| Formula | Space group | Case | Method | Result |
|---|---|---|---|---|
| HfS2 | R-3m | Al on Hf's site, in the growth that favours it most | r2SCAN+rVV10 with HSE06 band edges | energy of formation for net charge +1 with the electron chemical potential at the VBM 1.51 eV; energy of formation for net charge 0 with the electron chemical potential at the VBM 1.62 eV; energy of formation for net charge -1 with the electron chemical potential at the VBM 1.81 eV |
| S3 Ti1 | P21/m | V_Ti | r2SCAN+rVV10 with HSE06 band edges | 0–0 transition energy for hole capture starting from charge state -2 0.72 eV; lattice relaxation energy for hole capture by the -2 charge state 0.08 eV; luminescence peak if a centre of charge -2 captures a hole radiatively 0.64 eV; PL FWHM (300 K, hole capture, initial charge -2) 0.15 eV |
| Ba2 Li1 N4 Re1 | P21/m | Re_i | r2SCAN with HSE06 band edges | (+/0) thermodynamic transition level above the valence band edge 1.96 eV; donor ionization energy (+/0) 0.86 eV |
| ordered InAs0.25P0.75 | P-43m | - | r2SCAN+rVV10 | E_f -0.4 eV/atom |